Calculated properties

At the the study of doping limits (r2SCAN, against HSE06's band edges) level, Mg$_{2}$AlGe$_{2}$P$_{5}$ (space group No. 20) shows a p-type pinning energy relative to the VBM of 0.92 eV, an E$_{CBM}$ − E$_{pin}$ for n-type doping of 0.66 eV and a min(n-type doping limit below CBM, p-type doping limit above VBM) of 0.66 eV.
According to the study of doping limits (r2SCAN+rVV10, against HSE06's band edges), Mo$_{2}$Se$_{3}$S (space group No. 160) has a p-type pinning energy relative to the VBM of -1.35 eV and an E$_{CBM}$ − E$_{pin}$ for n-type doping of -0.91 eV.